optB88-vdW//r2SCAN+rVV10 gives the reaction O-[C3H9Si]* + Ru(EtCp)2 → O-Ru(EtCp)* + [C3H9Si]EtCp (Ru(EtCp)2 = bis(ethylcyclopentadienyl)ruthenium) at a full inhibitor layer of (diethylamino)trimethylsilane (bound by SiMe3(NEt2) + H* → SiC3H9* + C4H11N; 0.7 per nm²) on methylated a-SiO2 slab modeling SiOCH, bearing 2.8 Si-CH3 groups and 1.4 OH groups per nm² (1.45 nm² cell) (remark: not checked against measurements; from a constrained structure, not a true saddle; one patch of a glass that a learned potential made; the slab may have a lower form) a transition-state energy referenced to the reactants at infinite separation of 3.34 eV and an E_a from the adsorbed state of 4.42 eV. ωB97M-V/SMD//B3LYP-D4 with no outer waters predicts that the uncharged aqueous species [Ru(C4H3O6)(H2O)3] (octahedral, doublet, ligand bound by 1 alcohol O and 2 carboxyl O, protonated at alcohol O; ligand, in any protonation state: L-tartrate) has an intrinsic atomic orbital partial charge on ruthenium of 1.31 e, an intrinsic atomic orbital charge on the L-tartrate ligand of -1.86 e, an average H2O ligand charge (IAO) of 0.18 e, a most positive IAO partial charge among the hydrogen atoms of 0.444 e and a spin population on Ru of 0.86. rev-vdW-DF2 predicts that RhI3 on Rh(111) (remark: this method missed its lab check on binding energies) has a harmonic Gibbs free energy of adsorption at 10 Pa and 200 °C of -5.16 eV, a harmonic Gibbs free energy of adsorption at 10 Pa and 300 °C of -4.87 eV and a harmonic Gibbs free energy of adsorption at 10 Pa and 400 °C of -4.59 eV. HSE06 on r2SCAN geometries predicts that a Zn atom (neighbours O at 1.91, 1.96, 2.00 and 2.29 Å; nearest metal Zn at 2.97 Å; 1.93 Å from the defect) at an O vacancy (charge +2; the missing O was bonded to 1 Ga and 2 Zn; nearest metals Zn at 1.9 Å, Zn at 2.0 Å, Ga at 2.2 Å, Zn at 3.3 Å and Ga at 3.5 Å) in amorphous InGaZnO4 of low density (5.24 g/cm³) (remark: such values missed their lab check; a learned potential made the glass) has a ⁶⁷Zn NMR quadrupolar coupling parameter C_Q of 22.4 MHz and a η_Q of 0.25. r2SCAN+rVV10 gives the reaction Si(nPr)Cl3 → SiC3H7* + Cl* + Cl* + Cl* (in which further bonds part too; Si(nPr)Cl3 = trichloro(propyl)silane) on bare Mo(110) (1.12 nm² cell) (remark: not checked against measurements; other bonds change too) an adsorbed-product state energy with respect to the isolated reactants (with annealing of the surface) of -5.92 eV. rev-vdW-DF2 gives CH3OH* + O* -> CH3O* + OH* on Ru (10-15) (remark: the barrier may be too low, as DFT didn't follow the whole path) an O-H bond length in the transition state (breaking bond) of 1.33 Å, a H-O separation at the saddle point for the nascent bond of 1.14 Å, a ν_imag of the transition state (magnitude, slab frozen) of 618 1/cm, a Q_ads^TS (Bader, net) of -0.94 e and a ZPE difference between transition state and initial state of -0.13 eV. r2SCAN on r2SCAN+rVV10 geometries predicts that the adsorbed product of the step HfCl4 → HfCl3* + Cl* on bare wurtzite ZnO(10-10) (coverage 0.75 per nm²) (remark: the product may have lower forms) has an adsorption-induced vacuum level shift ΔE_vac (relative to the surface without adsorbate) of 0.43 eV. transition-state theory on rev-vdW-DF2//r2SCAN+rVV10 predicts that the reaction Si-H* + MoO2Cl2 → Si-Cl* + MoHO2Cl at a full inhibitor layer of butylphosphonic acid (bound by BuPO3H2 + H* → PC4H10O3* + H2; 5.1 per nm²), less one molecule per cell, on Si(100)-(2×1) with H-Si-Si-H surface dimers (one H per dimer atom) (1.18 nm² cell, gas at 10 Pa) (remark: not checked against measurements; from a constrained structure, not a true saddle; with estimated vibrations) has a log10 of the net turnover frequency in s⁻¹ at 250 °C, neglecting competing reactions of -9.5, a log10 of the net turnover frequency in s⁻¹ at 400 °C, neglecting competing reactions of -7.5 and a log10 of the net turnover frequency in s⁻¹ at 550 °C, neglecting competing reactions of -6.1. ωB97M-V without VV10//ωB97X-D3(BJ) gives gaseous SiF2(NHtBu) (name: (tert-butylamido)difluorosilicon) a dipole moment of 3.25 D. r2SCAN+rVV10 gives wurtzite GaN with Ca on 8.33% of the cation sites and Hf on 8.33% of the cation sites ((0001) film at -2% biaxial strain, one quasi-random Ga40Ca4Hf4N48 cell) a mean atomic charge of Ga from Bader analysis of 1.65 e, a mean atomic charge of Ca from Bader analysis of 1.44 e, a mean atomic charge of Hf from Bader analysis of 2.33 e and a mean atomic charge of N from Bader analysis of -1.69 e. r2SCAN + a Boltzmann size-effect model gives cubic Ta in Im-3m, cubic ((001) top surface, current along [100], single crystal with fully diffuse surfaces) (remark: not checked against measurements) a 295 K resistivity of a square nanowire, 5 nm × 5 nm cross-section of 23.1 μΩ·cm, a 295 K resistivity of a square nanowire, 10 nm × 10 nm cross-section of 18.3 μΩ·cm and a 295 K resistivity of a square nanowire, 20 nm × 20 nm cross-section of 16.0 μΩ·cm. harmonic transition-state theory on optB88-vdW//rev-vdW-DF2 gives the dissociation of adsorbed NH3 into adsorbed NH2 and H on Co(0001) (remark: the same calculation in rev-vdW-DF2 missed its lab check on barriers) a log10 of the forward rate coefficient in s⁻¹ at 200 °C of 1.6, a log10 of the forward rate coefficient in s⁻¹ at 300 °C of 3.5, a log10 of the forward rate coefficient in s⁻¹ at 400 °C of 4.8, a log10(k_rev/s⁻¹) at 300 °C, per site at unit coverages of 2.8 and a common logarithm of the reaction probability per molecule striking the surface from the gas at 300 °C of -4.7. DD-PBE0 on HSE06 geometries gives a magnesium dopant on a hafnium site in monoclinic HfO2 (charge -1, spin 1/2, about C1 symmetry, nucleus: Hf with 7 O at 2.03 to 2.22 Å, 2.16 Å from the atom with the most spin) (remark: this charge is never the stable one) a site spin magnetisation (Voronoi-cell integration) of -0.012 electrons. transition-state theory on optB88-vdW//r2SCAN+rVV10 predicts that the reaction [C6H5N]H* + MoCp2H2 → [C6H5N]MoH(C5H5)2* + H2 (MoCp2H2 = bis(cyclopentadienyl)dihydridomolybdenum) at a full inhibitor layer of aniline (bound by aniline → C6H6N* + ½ H2; 4.5 per nm²), less one molecule per cell, on bare TiN(100) slab (1.78 nm² cell, gas at 10 Pa) (remark: not checked against measurements; a higher saddle may lie on the way; a spectator ligand has slipped on or left its metal; an unconfirmed saddle; with estimated vibrations) has an Arrhenius activation energy of the surface reaction starting from the adsorbed state at 250 °C of 3.50 eV, a log10(k/s⁻¹) from the adsorbed state at 250 °C of -21.4 and a base-10 logarithm of the reactive sticking coefficient, 250 °C of -32.7. r2SCAN ΔSCF on r2SCAN+rVV10 geometries predicts that a C atom (in CH3; bonded to 3 H, and to Al of the surface) of reacted AlMe3 (split into C2H6Al (on F) and CH3 (on Al)) on F/a-Al2O3 at 7.2 F atoms nm⁻² (coverage 0.90 per nm²) (remark: not checked against measurements; one small patch, and a learned potential made the glass; the surface is metastable, as it has a lower form; other products may be lower) has a C 1s binding energy shift relative to C bonded to 3 H and Al in gas-phase trimethylaluminum of 0.35 eV, an initial-state contribution to the C 1s core-level shift relative to C bonded to 3 H and Al in gas-phase AlMe3 of 1.07 eV and a final-state (screening) part of the C 1s shift (relative to C bonded to 3 H and Al in gaseous AlMe3) of -0.72 eV. r2SCAN + T-matrix and Boltzmann transport predicts that interstitial hydrogen in diamond-cubic Ge in Fd-3m, cubic (charge -1, no free-carrier scattering) (remark: this method missed its lab check on dopants that give free carriers) has a lattice heat conductivity for 1 × 10¹⁷ defects per cubic centimetre at 300 K of 60.4 W/(m K), a κ_lat(300 K) at a defect concentration of 1×10¹⁸ cm⁻³ of 60.0 W/(m K), a 300 K lattice thermal conductivity at a defect density of 1E19 cm-3 of 57.4 W/(m K), a lattice heat conductivity for 1 × 10²⁰ defects per cubic centimetre at 300 K of 44.3 W/(m K) and a lattice thermal conductivity at 300 K for a defect concentration of 1 × 10²¹ cm⁻³ of 22.1 W/(m K). r2SCAN+rVV10 gives monoclinic (P21/c) ZrO2 with Al on 12.5% of the cation sites and Mo on 6.25% of the cation sites (stress-free, one quasi-random Zr26Al4Mo2O64 cell) (remark: the monoclinic phase is strongly distorted) an average dynamical charge of Al, Born (transverse) of 3.39 e, an average dynamical charge of Zr, Born (transverse) of 5.29 e, an average dynamical charge of Mo, Born (transverse) of 6.13 e and an average dynamical charge of O, Born (transverse) of -2.55 e. transition-state theory on r2SCAN+rVV10 predicts that the reaction N-H* + Ru(EtCp)(NC4H4) → N-Ru(EtCp)* + pyrrole (Ru(EtCp)(NC4H4) = (ethylcyclopentadienyl)(pyrrolyl)ruthenium) on β-Si3N4(0001) with 6.0 OH and 6.0 NH per nm² (1.50 nm² cell, gas at 10 Pa) (remark: this method missed its lab check on sticking probabilities; a higher saddle may lie on the way; other bonds change too; the saddle may be that of another motion; the slab has a lower form; with estimated vibrations) has a log₁₀ of the Arrhenius prefactor for the surface reaction starting from the adsorbed state, in s⁻¹, at 250 °C of 14.3 and a log10(k/s⁻¹) from the adsorbed state at 250 °C of -1.2.